First-principles data

KInSe (Cmcm) was studied in r2SCAN+rVV10, where its magnetic moment per atom equals 0.00 μ_B/atom.

Within hybrid DFT (HSE06), NbCu2CsSe4 (Ama2) is found to have a magnetic moment per atom of 0.00 μ_B/atom.

Be8B2Cl5F17 (Pmm2) was studied in DFT (r2SCAN), where its magnetic moment per atom equals 0.00 μ_B/atom.

Within DFT (r2SCAN), In3N (Imm2) is found to have a magnetic moment per atom of 0.00 μ_B/atom.

Ti6TaZn3Ga18 (P4mm) was studied in OFR2, where its magnetic moment per atom equals 0.00 μ_B/atom.

V6O7 (R-3) was studied in DFT (r2SCAN), where its magnetic moment per atom equals 0.00 μ_B/atom.

Within r2SCANh, Ti7AcRb32O31F (P1) is found to have a magnetic moment per atom of 0.00 μ_B/atom.

Within DFT (r2SCAN), Ca2AuAs (P21/m) is found to have a magnetic moment per atom of 0.00 μ_B/atom.